Computed values

With PBEsol, we obtain for indium substituting for niobium (In_Nb) in ferroelectric LiNbO3 (sublattice concentration 1/8) a total spin moment per cell of 2 μB and a maximum local spin moment of 0.375 μB.